* gadolinium-doped wurtzite GaN (33.3% of cation sites), (0001) film at +2% biaxial strain, one quasi-random Ga32Gd16N48 cell: DFT (r2SCAN) (remark: not checked against measurements) static dielectric constant perpendicular to c at fixed strain 12.70, static dielectric tensor component ε33 at fixed strain 16.62
* wurtzite AlN with Ga on 83.3% of the cation sites, stress-free, one quasi-random Ga40Al8N48 cell: DFT (LDA) static dielectric constant perpendicular to c at fixed strain 9.41, static dielectric tensor component ε33 at fixed strain 10.42
* In-substituted wurtzite AlN (16.7% of all cation sites) with substitution limited to every second c-plane cation layer, stress-free, Al40In8N48 cell: DFT (PBEsol) static dielectric constant perpendicular to c at fixed strain 8.99, static dielectric tensor component ε33 at fixed strain 10.28
* magnesium-doped wurtzite ZnO (16.7% of cation sites), stress-free, one quasi-random Zn40Mg8O48 cell: DFT (PBEsol) (remark: not checked against measurements) static dielectric constant perpendicular to c at fixed strain 8.84, static dielectric tensor component ε33 at fixed strain 9.79
* indium-doped wurtzite GaN (50% of cation sites), stress-free, one quasi-random Ga24In24N48 cell: DFT (r2SCAN) (remark: not checked against measurements) static dielectric constant perpendicular to c at fixed strain 11.43, static dielectric tensor component ε33 at fixed strain 12.70
* GaN in the B4 (wurtzite) structure, (0001) film at -3% biaxial strain: DFT (LDA) (remark: not checked against measurements) static dielectric constant perpendicular to c at fixed strain 9.02, static dielectric tensor component ε33 at fixed strain 10.33
* magnesium- and tin-codoped wurtzite AlN, with 16.7% and 16.7% of cation sites occupied, respectively, stress-free, one quasi-random Al32Mg8Sn8N48 cell: DFT (r2SCAN) static dielectric constant perpendicular to c at fixed strain 8.72, static dielectric tensor component ε33 at fixed strain 10.27
* wurtzite GaN with Ca on 8.33% of the cation sites and Si on 8.33% of the cation sites, stress-free, one quasi-random Ga40Ca4Si4N48 cell: DFT (r2SCAN) (remark: not checked against measurements) static dielectric constant perpendicular to c at fixed strain 10.17, static dielectric tensor component ε33 at fixed strain 11.10
* O-doped wurtzite Al₀.₈₃Sc₀.₁₇N with O on 12.5% of anion sites and charge-compensating vacancies on 4.17% of cation sites, stress-free, one quasi-random Al38Sc8N42O6 cell: DFT (PBEsol) static dielectric constant perpendicular to c at fixed strain 8.72, static dielectric tensor component ε33 at fixed strain 13.64
* wurtzite GaN with B on 16.7% of the cation sites, (0001) film at 0% biaxial strain, one quasi-random Ga40B8N48 cell: DFT (r2SCAN) (remark: not checked against measurements) static dielectric constant perpendicular to c at fixed strain 10.04, static dielectric tensor component ε33 at fixed strain 11.77
* Ti,C-codoped wurtzite Al₀.₆₇Sc₀.₃₃N with 4.17% of the cation sites occupied by Ti and 4.17% of the anion sites by C, stress-free, one quasi-random Al30Sc16Ti2C2N46 cell: DFT (LDA) static dielectric constant perpendicular to c at fixed strain 10.37, static dielectric tensor component ε33 at fixed strain 15.13
* wurtzite Ga0.75Sc0.25N with B on 2.08% of the cation sites, stress-free, one quasi-random Ga35Sc12BN48 cell: DFT (r2SCAN) (remark: not checked against measurements) static dielectric constant perpendicular to c at fixed strain 10.59, static dielectric tensor component ε33 at fixed strain 12.82
* calcium- and hafnium-codoped wurtzite AlN, with 25% and 25% of cation sites occupied, respectively, stress-free, one quasi-random Al24Ca12Hf12N48 cell: DFT (PBEsol) static dielectric constant perpendicular to c at fixed strain 10.96, static dielectric tensor component ε33 at fixed strain 15.21
* wurtzite GaN with Ca on 12.5% of the cation sites and Sn on 12.5% of the cation sites, stress-free, one quasi-random Ga36Ca6Sn6N48 cell: DFT (LDA) (remark: not checked against measurements) static dielectric constant perpendicular to c at fixed strain 11.11, static dielectric tensor component ε33 at fixed strain 12.40
* magnesium- and silicon-codoped wurtzite AlN, with 16.7% and 16.7% of cation sites occupied, respectively, (0001) film at +3% biaxial strain, one quasi-random Al32Mg8Si8N48 cell: DFT (LDA) (remark: not checked against measurements) static dielectric constant perpendicular to c at fixed strain 9.10, static dielectric tensor component ε33 at fixed strain 10.51
* wurtzite GaN with O on 12.5% of the anion sites and compensating vacancies on 4.17% of the cation sites, stress-free, Ga46N42O6 cell: DFT (PBEsol) (remark: not checked against measurements) static dielectric constant perpendicular to c at fixed strain 9.76, static dielectric tensor component ε33 at fixed strain 11.10